Calculated properties

rutile germanium oxide in P42/mnm, no. 136, point defect As_Ge, charge 0, spin 1/2, about D2h symmetry, nucleus: O with 3 Ge at 1.88 to 1.89 Å, 4.35 Å from the atom with the most spin, mean of 2 alike by HSE (remark: this charge is never the stable one) => principal ¹⁷O hyperfine value (smallest in size) -16.8 MHz, principal ¹⁷O hyperfine value (middle in size) -16.9 MHz, principal ¹⁷O hyperfine value (largest in size) -22.0 MHz, core-polarization part of the isotropic ¹⁷O hyperfine coupling 0.99 MHz
baddeleyite (zirconium oxide), (Al_Zr + Ta_Zr) complex, charge +1, spin 1/2, about C1 symmetry, nucleus: O with 1 Al at 1.85 Å and 2 Zr at 2.05 to 2.17 Å, 2.67 Å from the atom with the most spin by HSE (remark: a lower, rearranged state exists) => principal ¹⁷O hyperfine value (smallest in size) -0.70 MHz, principal ¹⁷O hyperfine value (middle in size) -0.77 MHz, principal ¹⁷O hyperfine value (largest in size) -19.6 MHz, core-polarization part of the isotropic ¹⁷O hyperfine coupling 5.05 MHz
θ-aluminium oxide, (V_Al + H_i) complex, charge 0, spin 1, on the Al site with 4 O at a mean 1.77 Å, about C1 symmetry, nucleus: O with 3 Al at 1.80 to 1.94 Å, 4.78 Å from the atom with the most spin by HSE => principal ¹⁷O hyperfine value (smallest in size) 12.5 MHz, principal ¹⁷O hyperfine value (middle in size) 12.7 MHz, principal ¹⁷O hyperfine value (largest in size) -101 MHz, core-polarization part of the isotropic ¹⁷O hyperfine coupling 32.0 MHz
alpha-quartz silicon(IV) oxide in P3221, no. 154, (Zr_Si + Na_i) complex, charge 0, spin 1/2, about C1 symmetry, nucleus: O with 1 Si at 1.59 Å, 1 Zr at 2.06 Å and 1 Na at 2.25 Å, 2.06 Å from the atom with the most spin by HSE (remark: this charge is never the stable one) => principal ¹⁷O hyperfine value (smallest in size) 0.66 MHz, principal ¹⁷O hyperfine value (middle in size) 1.57 MHz, principal ¹⁷O hyperfine value (largest in size) -9.56 MHz, core-polarization part of the isotropic ¹⁷O hyperfine coupling 1.89 MHz
HfO2 in Pca21, La on Hf's site next to Ta on Hf's site, charge -1, spin 1/2, about C1 symmetry, nucleus: O with 1 Ta at 1.94 Å, 1 Hf at 2.05 Å and 1 La at 2.41 Å, 1.94 Å from the atom with the most spin by HSE (remark: the electron may be partly the host's own) => principal ¹⁷O hyperfine value (smallest in size) -3.56 MHz, principal ¹⁷O hyperfine value (middle in size) 5.23 MHz, principal ¹⁷O hyperfine value (largest in size) 7.25 MHz, core-polarization part of the isotropic ¹⁷O hyperfine coupling 0.54 MHz
C-type yttrium(III) oxide, point defect Ni_Y, charge 0, spin 1/2, on the Y site with 6 O at a mean 2.28 Å, about Ci symmetry, nucleus: O with 1 Ni at 2.00 Å and 3 Y at 2.34 to 2.35 Å, 2.0 Å from the atom with the most spin, mean of 2 alike by HSE => principal ¹⁷O hyperfine value (smallest in size) -11.8 MHz, principal ¹⁷O hyperfine value (middle in size) -12.2 MHz, principal ¹⁷O hyperfine value (largest in size) 13.8 MHz, core-polarization part of the isotropic ¹⁷O hyperfine coupling -8.80 MHz
rutile titanium(IV) oxide, point defect Ag_Ti, charge 0, spin 1/2, about D2h symmetry, nucleus: O with 2 Ti at 1.92 to 2.01 Å and 1 Ag at 2.01 Å, 2.01 Å from the atom with the most spin, mean of 4 alike by HSE (remark: this charge is never the stable one) => principal ¹⁷O hyperfine value (smallest in size) -6.12 MHz, principal ¹⁷O hyperfine value (middle in size) -6.55 MHz, principal ¹⁷O hyperfine value (largest in size) -25.9 MHz, core-polarization part of the isotropic ¹⁷O hyperfine coupling 5.07 MHz
hexagonal lanthanum(III) oxide, (N_O + N_O) complex, charge +3, spin 1/2, on the O site with 4 La at a mean 2.39 Å and the O site with 4 La at a mean 2.39 Å, about Ci symmetry, nucleus: O with 4 La at 2.38 to 2.46 Å, 2.87 Å from the atom with the most spin, mean of 2 alike by HSE => principal ¹⁷O hyperfine value (smallest in size) -1.16 MHz, principal ¹⁷O hyperfine value (middle in size) -1.33 MHz, principal ¹⁷O hyperfine value (largest in size) -7.28 MHz, core-polarization part of the isotropic ¹⁷O hyperfine coupling 1.49 MHz